Calculated properties

Compound, Symmetry, Method, Remark, Heat of formation [eV/atom]
GaAlCuLiSe₄, "I-4, No. 82", HSE06 hybrid DFT, -, -0.92
Mo₂Ba₃O₉, "R-3c, No. 167", GAM, doubtful: it includes the strain energy of another functional's geometry, -2.18
Zn₂BaCs₂S₄, "C2/m, No. 12", PET-OMat-S (machine-learned potential), -, -1.23
WRaF₆, "R-3m, No. 166", DFT (PBEsol), doubtful: it relaxed to a cell whose proportions differ from the given one's by over 8%, -2.85